formula, system, functional, remark, IR intensity per cell with the field normal to the surface [km/mol]
(101)-oriented alpha-cristobalite SiO2 with 4.9 Q3 Si-OH surface sites per nm², "band of the bend of OH bonded to Hf (mixed with the torsion of OH bonded to Si; one mode per cell) at the reacting site after the step O-HfCl2(OH)* + H2O → O-HfCl(OH)2* + HCl (earlier: HfCl4 binds at O-H and loses Cl as HCl, then H2O replaces the grafted group's Cl with OH, releasing HCl), 1.6 nm² cell", r²SCAN+rVV10, "not checked against measurements; the product may have lower forms; less sure, as it couples to atoms that were held", 7.1